r2SCAN+rVV10 predicts that a vacuum-separated ZrO₂ (110) slab containing 8 cation planes and constructed from the cubic structure (space group Fm-3m) (36 Å² surface cell, 3 H₂O added to each of the top and bottom faces) (remark: not checked against measurements; the film left that phase as it relaxed, and what it became depends on the search; some molecules are loosely bound and turn easily; sensitive to the arrangement of H) has a vertical distance from cation layer 7 to cation layer 8, counted from the face where the vacuum level is higher of 1.667 Å.